First-principles data

CaCu2O2 (I4_1/amd), uniaxially strained by +1.6% along [110], zero transverse strain by r²SCAN → mean distance to the nearest neighbour 1.936 Å, shortest distance from Ca to its first shell of neighbours 2.286 Å, longest distance from Ca to its first shell of neighbours 2.286 Å
LaYAl2O6 (P4/mmm) by r²SCAN → density 6.027 g/cm³, mean distance to the nearest neighbour 2.010 Å, lattice constant a 3.734 Å, lattice constant c 7.466 Å, mean distance from the Al site to its 6 nearest neighbours 1.867 Å
ordered Hf0.4Ti0.6C (R-3m), -1% (0001) biaxial strain by GGA-PBE → density of states within about 0.2 eV of the Fermi level 0.155 states/eV per atom, energy relative to the unstrained cell 3.765 meV/atom, mean in-plane stress, positive in tension -5.436 GPa
RuIrGa2 (P4/mmm), constrained to the RuNiGa2 lattice by GGA-PBEsol → calculated band gap 0.0 eV
SnCdZn2O4 (Pm) by optB88-vdW → volume 14 Å³ per atom
TiWSi4 (Amm2), -2.4% (001) biaxial strain by GGA-PBE → volume 14 Å³ per atom
NbZr3O8 (Pmm2) by r2SCAN+D3(BJ) (remark: doubtful) → density of states within about 0.4 eV of the Fermi level 0.294 states/eV per atom
Be5Fe2Al4 (C2/m) by rSCAN → volume 11 Å³ per atom